compound & symmetry & system & functional & density of states within about 0.4 eV of the Fermi energy [states/eV per atom] \\
\hline
C7Hf4NZr4 & Cm & neutral hafnium monovacancy (site 3 of 4), 48-atom cell & DFT-HSE06 & 0.228 \\
S7Ta2TeW2 & P3m1 & neutral tellurium-on-sulfur antisite defect (site 3 of 7), 36-atom cell & r²SCAN+D3(BJ) & 0.427 \\